Simulation summary

Crystal	Space group	Functional	Result
CsPrSe2	R-3m, rhombohedral	r²SCAN+rVV10	crystallographic density Dx 5.14 g/cm³; energy relative to competing phases -121 meV atom⁻¹
La2I3Cl3	P-6	r²SCAN with spin-orbit coupling	r2SCAN Rashba fraction of the CBM spin texture 0.00 %; valley splitting energy at the top of the valence band with the r2SCAN meta-GGA 0.000 meV
LiGa(CO3)2	R-3, rhombohedral	r²SCAN+rVV10	heat of formation -1.83 eV/atom
Y3Pd3InAl2	Amm2, orthorhombic	r²SCAN+rVV10	crystallographic density Dx 6.86 g/cm³; energy relative to competing phases 12 meV atom⁻¹; cohesive energy 4.95 eV/atom; N(EF) 0.68 per eV per atom